Simulation summary

Q: What does r2SCAN+rVV10 give for a single Nb adatom on Ir(100)?
A: The ΔE_ex (exchange with a surface atom) is 0.057 eV.

Task: estimate the DFT-PBEsol result for the Cu monomer on Al(111) with a quarter of the first-layer atoms replaced by Co (remark: the adatom is partly embedded, or the surface buckles under it; probably depends on the cell's size; the clean slab's structure differs between functionals; the added element's arrangement is assumed).
Answer: ΔE_ex (exchange with a surface atom) 0.516 eV

Task: estimate the r2SCAN+rVV10 result for a Ge monomer on Ag(100).
Answer: ΔE_ex (exchange with a surface atom) 0.373 eV

Task: estimate the r2SCAN+rVV10 result for the W monomer on Ta(110) with a quarter of the first-layer atoms replaced by Au (remark: the added element's arrangement is assumed).
Answer: ΔE_ex (exchange with a surface atom) -2.076 eV